Zr6AlTe2 in P-62m; r²SCAN; bulk modulus: 113 GPa
orthorhombic Ga₂BaB₂O₇ in Cmcm, No. 63; r2SCAN+rVV10; bulk modulus: 93 GPa
triclinic Ti₁₁O₁₈ in P1, No. 1; r²SCAN; bulk modulus: 206 GPa
monoclinic ZnCu₂GeTe₃Se in Cm, No. 8; r2SCAN+rVV10; bulk modulus: 60 GPa